ωB97M-V/C-PCM//B3LYP-D4 gives the aqueous Hf(OH)3-OHf(OH)3 + HF reaction (Hf–O cleavage, HfO2 cluster model) (2 extra explicit H2O, [etchant] = 1 M, incoming ligand coordinates to the metal first) (remark: this method missed its lab check; includes the metal's uptake of water; the metal may hold too few waters; forms with a further bridge, which can be much lower, were left out) a reactant-complex free energy at 25 °C, referenced to the free reactants of -78.7 kJ mol⁻¹, a relative Gibbs energy of TS1 (Hf-F bond forming and H transfer, 25 °C, separated reactants taken as zero) of -63.1 kJ mol⁻¹, a G_rel of the intermediate after coordination of a new non-water ligand to the metal and before bond cleavage (25 °C, reference: separated reactants) of -161.6 kJ mol⁻¹, a G_rel(TS2) at 25 °C (Hf–O bond rupture, isolated reactants = 0) of -82.0 kJ mol⁻¹ and a G(product complex) − G(separated reactants) at 25 °C of -92.8 kJ mol⁻¹. ωB97M-V/C-PCM//B3LYP-D4 gives the aqueous cleavage of the Hf-O bond of Hf(OH)3-OHf(OH)3 (a cluster model of HfO2) by H3PO4 (2 further explicit waters, etchant at 1 mol/L, a path on which the metal first binds the new group) (remark: this method missed its lab check; includes the metal's uptake of water; the metal may hold too few waters; forms with a further bridge, which can be much lower, were left out) a reactant-complex free energy at 25 °C, referenced to the free reactants of -88.2 kJ mol⁻¹, a first transition-state free energy referenced to the reactants at infinite separation (hafnium–oxygen bond formation, 25 °C) of -78.5 kJ mol⁻¹, a free-energy difference at 25 °C (first intermediate, with the bond intact and a non-water entering group attached to the metal, minus separated reactants) of -88.8 kJ mol⁻¹, a Gibbs free energy of the second intermediate (bond intact, new non-water ligand on the metal) relative to the separated reactants at 25 °C of -157.7 kJ mol⁻¹, a Gibbs energy ΔG of transition state 3 (hydrogen transfer step) with respect to infinitely separated reactants at 25 °C of -126.0 kJ mol⁻¹ and a Gibbs free energy of the third intermediate (bond intact, new non-water ligand on the metal) relative to the separated reactants at 25 °C of -146.3 kJ mol⁻¹.